Calculated properties

β-Si3N4(0001) carrying 6.0 F nm⁻² and 6.0 NH nm⁻², C atom (bonded to 3 H and O; one of 4 alike) of intact adsorbed Hf(OMe)4, coverage 0.67 per nm² | r²SCAN ΔSCF on r²SCAN+rVV10 geometries (remark: not checked against measurements; at best metastable, as a reacted form is lower) | C 1s binding energy shift relative to C bonded to 3 H and O in gas-phase Hf(OMe)4 -0.69 eV | initial-state part of the C 1s shift (relative to C bonded to 3 H and O in gaseous Hf(OMe)4) 0.23 eV | final-state (screening) part of the C 1s shift (relative to C bonded to 3 H and O in gaseous Hf(OMe)4) -0.92 eV
Ir(C2H4)Cp adsorbed on Ir(211) precovered with 4.4 CO per nm², 1.82 nm² cell | rev-vdW-DF2 (remark: this method missed its lab check on clean surfaces; the clean surface's cell may differ in width) | change in adsorption energy relative to the clean surface (positive = weaker binding) 0.44 eV
As substituting for Si at the coincidence interface of tetragonal MoSi2(110) with Ru(0001), substituting for Si 1.3 Å from the interface plane, one solute atom per 1.24 nm², matched at 7:19 surface cells, rotated by 4.2°, Ru strained by 1.6% and 1.3% | r2SCAN (remark: not checked against measurements; an idealized interface, with no sites tried inside the Ru) | solute binding energy relative to a substitutional site in bulk MoSi2, negative if bound -0.43 eV
gaseous Co(acac)(C2H4)⁻, doublet, anion of: (acetylacetonato)(ethylene)cobalt | ωB97M-V//ωB97X-D3(BJ) | electronic spin-state splitting E_quartet − E_doublet 0.33 eV
Mo3Si (space group Pm-3n), V on Mo's site, rich limits set by the pure elements or spontaneous vacancies, ignoring other compounds | r2SCAN (remark: not checked against measurements) | solution energy of V under Mo-rich conditions, relative to bulk V -0.58 eV | solution energy of V under Si-rich conditions, relative to bulk V -1.02 eV
aqueous cleavage of the Si-Sb bond of SiH2(OH)-SbH2 (a cluster model of antimony-doped silicon) by OH⁻ with N(CH3)4⁺, 3 further explicit waters, etchant at 1 mol/L, its parts already together, direct path with no adduct | PBE0-D3(BJ)/SMD//B3LYP-D4 (remark: this method missed its lab check) | Gibbs energy change ΔG for forming the prereaction complex from the separated reactants at 25 °C -18.8 kJ/mol | Gibbs energy of the first transition state relative to the separated reactants (Si-O forms, Si-Sb breaks and 2 H transfers, 25 °C) 38.1 kJ/mol | ΔG of the intermediate vs. separated reactants (bond broken, new group bound to the center, 25 °C) -46.6 kJ/mol | G(TS2) − G(separated reactants) for H transfer at 25 °C -27.2 kJ/mol | G_rel of the product complex (25 °C, reference: infinitely separated reactants) -69.2 kJ/mol
monolayer of MoS2, then modified (S replaced by 2 O: 11.5 per nm²), recoil ejection of MoO4 from the surface, kick along the outward normal to the group MoO4 as a whole with ligands that it shared with its neighbours, which has 2 Mo-O and 3 O-Mo bonds to the surface and whose Mo lies 1.85 Å below the highest atom, 1.40 nm² cell at 0 K | r²SCAN molecular dynamics (remark: not checked against measurements) | estimated asymptotic outward kinetic energy of MoO3 for an initial recoil energy of 24.06 eV 2.01 eV | estimated asymptotic outward kinetic energy of MoO3 for an initial recoil energy of 25.44 eV 5.28 eV | estimated asymptotic outward kinetic energy of MoO3 for an initial recoil energy of 28.44 eV 8.00 eV
Ta(NMe2)5 adsorbed on fluorinated β-Ga2O3(010), with 2.9 terminal F and 8.7 bridging F per nm², coverage 0.73 per nm², intact | r²SCAN+rVV10 (remark: partly dissociated, with a bond stretched by over 18%; the surface is metastable, as it has a lower form; a bond of the surface opens) | d_min(Ta_ads-F_surf) 2.15 Å | d_min(N_ads-Ga_surf) 1.96 Å | largest adsorption-induced change in Ta-N bond length 0.524 Å | largest adsorption-induced change in C-N bond length 0.049 Å | largest adsorption-induced change in C-H bond length -0.018 Å
the reaction CH3C(C)CH* → CH3CC* + CH* on Al/Cu-terminated θ-CuAl2(101) | r²SCAN+rVV10//rev-vdW-DF2 (remark: the same calculation in rev-vdW-DF2 missed its lab check) | forward activation barrier from the adsorbed reactant 1.59 eV
the gas-phase ligand exchange RhF6 + In(CH3)3 → Rh(CH3)F5 + In(CH3)2F | r²SCAN-D4//ωB97X-D3(BJ) (remark: not checked against measurements; a species has a lower, rearranged form; a species is a high-lying quartet, not what would really form) | Δ_rH(298 K) -152.8 kJ/mol
thermal ALD of W on W(110) from WOCl4, then SiH4, doses: 10 Pa for 2 s then 100 Pa for 10 s, with 5 s purges | a mean-field microkinetic model on optB88-vdW//rev-vdW-DF2 (worse than guessing on published processes) (remark: this model missed its lab check; some by-products' volatility is assumed; self-limited growth) | net growth per cycle (GPC) of W at 300 °C 1.4 atoms/nm² | net growth per cycle (GPC) of W at 400 °C 4.0 atoms/nm²
CH2CNCH2 adsorbed on Al/Cu-terminated η2-CuAl (001) (b < c < a axis convention) | rev-vdW-DF2 (remark: this method missed its lab check) | ΔE_form with CH4, NH3 and H2 gases as the energy reference 3.10 eV